Computed values

## Tl2MnCl5Br (space group I4mm, No. 107), at the lattice parameters of Cs2MnCl5Br
DFT (PBEsol) results
net magnetization: 0.33 μ_B/atom

## Hf2ZrSSe5 (space group Cm, No. 8)
DFT-LDA results
remark: doubtful
electron effective mass m*: 0.47 mₑ

## Na2LiFe3O6 (space group C2/m, No. 12)
optPBE-vdW results
density of states within about 0.4 eV of the Fermi energy: 0.594 states/eV per atom
spin polarisation near the Fermi level: -6.58 %
largest local spin magnetic moment μ_spin: 3.906 μB

## W2MoS5Te (space group P3m1, No. 156)
rVV10 results
calculated minimum direct band gap: 0.841 eV